Computed values

1. clean Cu(111), reaction Ru(chd)(CO)3 → Ru(chd)(CO)2* + CO* (Ru(chd)(CO)3 = tricarbonyl(1,3-cyclohexadiene)ruthenium), simulation cell cross-section 0.88 nm²: rev-vdW-DF2//r²SCAN+rVV10 (remark: not checked against measurements) reaction energy (from the separated reactants to the adsorbed products) -1.16 eV
2. amorphous In-Zn-O with In:Zn = 1:2, O atom (bonded to 2 In and 2 Zn; 2.85 Å from the defect) (the lower in coupling of 2 such) at an O vacancy holding two H (charge 0; as two H on metals; the missing O was bonded to 4 In; nearest metals In at 2.3 Å, In at 2.6 Å, In at 2.6 Å, In at 2.8 Å and Zn at 3.0 Å): LAK on r²SCAN geometries (remark: such values missed their lab check; a learned potential made the glass) quadrupole coupling C_Q of ¹⁷O 2.02 MHz
3. an isolated pair of neutral As and Y atoms, lowest electronic state found, relative to the separate atoms: scalar-relativistic CCSD(T) (remark: not checked against measurements) interaction energy (0.9 Å apart) 243.6 eV, interaction energy (1 Å apart) 160.6 eV, interaction energy (1.1 Å apart) 107.1 eV, interaction energy (1.2 Å apart) 71.20 eV, interaction energy (1.3 Å apart) 47.31 eV, interaction energy (1.5 Å apart) 20.73 eV
4. hydroxylated anatase TiO2(001), with 4.7 terminal OH per nm², reaction O-H* + Ti(NMe2)4 → O-Ti(NMe2)3* + HNMe2 (first ligand exchange), 1.28 nm² cell: rev-vdW-DF2//r²SCAN+rVV10 (remark: r2SCAN+rVV10 missed its lab check on barriers; no saddle was found) overall barrier (largest rise from any state to a later one, desorption included) 0.57 eV
5. H interstitial at the asymmetric 70° (10 -6 -4 1)/(8 -6 -2 -9) grain boundary in hcp Ru, MLIP stability rank 2/112 (rank 1 most stable), solute coverage 0.99 atoms/nm²: DFT-PBEsol (remark: not checked against measurements) segregation energy from its most stable site in bulk Ru (negative if bound) -0.35 eV
6. the gas-phase dissociative ionization e⁻ + AlMe(CF3) → Al(CF3) + CH3⁺ + 2 e⁻: ωB97M-V//ωB97X-D3(BJ) (remark: not checked against measurements) thermochemical threshold energy at 0 K 11.45 eV
7. clean Ru(0001) vs. SiOCH modelled as methylated a-SiO2 with 2.8 Si-CH3/nm² and 1.4 OH/nm², initial uptake of bis(ethylcyclopentadienyl)ruthenium after the inhibitor chlorotrimethylsilane (100 Pa; a layer with a one-molecule gap in each cell wherever it stays), under 10 Pa of precursor: transition-state theory on optB88-vdW//r²SCAN+rVV10 (no better than guessing on published processes) (remark: r2SCAN+rVV10 missed its lab check on sticking probabilities; first steps on ideal surfaces, not a film's selectivity; one patch of a glass that a learned potential made; the limits are for a further step that takes 1 s or no time; the slab may have a lower form; this approach missed its lab check on selectivity; uptake on Ru(0001) may be too high; uptake on SiOCH may be too high) lower limit of log10 of the uptake rate on Ru(0001) over that on SiOCH (150 °C) 14.4, upper limit of log10 of the uptake rate on Ru(0001) over that on SiOCH (150 °C) 18.1
8. Ag substituting for one Mo atom at a depth of 0.6 Å in Si-terminated Mo3Si(110): rev-vdW-DF2 (remark: this method missed its lab check on pure metals) substitution energy (Ag taken from solid Ag, Mo returned to solid Mo) 0.77 eV, segregation energy (from the like site 4.1 Å deep, negative if this site is favored) -1.96 eV